DFT results

Task: estimate the r2SCAN meta-GGA result for orthorhombic Ni$_2$BaSi$_2$ (Cmcm).
Answer: net moment 0.0 μB per atom

Task: estimate the a dielectric-dependent hybrid + spin-orbit coupling result for the junction between β-Ga$_{1.75}$Al$_{0.25}$O$_3$ and β-Al$_{0.5}$In$_{0.25}$Ga$_{1.25}$O$_3$ on β-Ga$_2$O$_3$(−201) (remark: this method failed a lab check: barrier for holes).
Answer: hole barrier from the first layer into the second -0.160 eV

Task: estimate the r2SCAN+rVV10 result for P42/nmc HfO2(100) on Pnma YF3(010).
Answer: work of separation 1.34 J/m², shortest distance across 2.04 Å and interface dipole -1.30 eV

Task: estimate the r2SCAN+rVV10 with HSE06 band edges result for the 2D heterostructure GaS/Sb$_2$Te$_2$Se.
Answer: electron barrier from the lower sheet into the upper 0.922 eV

Task: estimate the r2SCAN+rVV10 result for P4/nmm InBi(001) on Pnma Ni2Si(001).
Answer: work of separation 1.63 J/m², shortest distance across 2.54 Å and contact potential -0.0699 eV

Task: estimate the r2SCAN+rVV10 result for Pa-3 RuTe2(110) on P-43m Cu3NbS4(110).
Answer: work of separation 0.802 J/m², shortest distance across 2.32 Å and interface dipole -0.205 eV

Q: What does r2SCAN+rVV10 with HSE06 band edges give for F-43m GaP(110) on I41/amd HfSiO4(110)?
A: The valence offset (film less substrate) is 4.58 eV and the conduction offset (film less substrate) is -0.500 eV.

Q: What does r2SCAN+rVV10 give for cubic CoSi(110) on a rhombohedral Ag$_3$AsS$_3$(11-20) substrate (remark: this method failed a lab check: work of separation)?
A: The work of separation is 1.35 J/m².